Computed values

Crystal, Case, Theory, Remark, ²⁷Al isotropic hyperfine coupling constant [MHz], b(²⁷Al) = (A∥ − A_iso)/2 [MHz]
aluminum nitride (AlN), "nickel on the aluminum site (Ni_Al), charge 0, spin 3/2, about C3v symmetry, nucleus: Al with 4 N at 1.88 to 1.90 Å, 3.11 Å from the atom with the most spin, mean of 6 alike", r2SCAN on HSE06 geometries, the isotropic part lacks core polarization, 0.61, 0.59